DFT results

F₉Ge₂Nb [P3̄c1] was studied in r2SCAN+rVV10, where its net magnetization equals 0.00 μ_B/atom.
fergusonite GdNbO₄ was studied in r2SCAN, where its net magnetization equals 0.00 μ_B/atom.
Within r2SCAN, EuUO₄ (europium uranium oxide) [Cmmm] (remark: the magnetic order is undecided) is found to have a net magnetization of 1.17 μ_B/atom.
AlCsP₄Si₃ [P2₁/m] was studied in vdW-DF-cx, where its net magnetization equals 0.00 μ_B/atom.
Within r2SCAN, NiTlBi₂ intermetallic [Pnma] is found to have a net magnetization of 0.00 μ_B/atom.
BeIn₇O₃₂SV₇ [P1] was studied in r2SCANh, where its net magnetization equals 0.00 μ_B/atom.
Cl₂KPSr₂ [P6₃/mmc] was studied in r2SCAN, where its net magnetization equals 0.00 μ_B/atom.
Within r2SCAN, In₄AlN₅ (indium aluminum nitride) [Cm] is found to have a net magnetization of 0.00 μ_B/atom.
Within r2SCAN, RbAu intermetallic [P6₃/mmc] is found to have a net magnetization of 0.00 μ_B/atom.
As₂SbSe₈W₄ [P1̄] was studied in r2SCAN+D4, where its net magnetization equals 0.00 μ_B/atom.
Within r2SCAN+rVV10, Cu₅K₂NaSc₄Sn₅ [P3m1] is found to have a net magnetization of 0.00 μ_B/atom.
V₃Cd₄C₂ (vanadium cadmium carbide) [R3̄m] was studied in r2SCAN, where its net magnetization equals 0.00 μ_B/atom.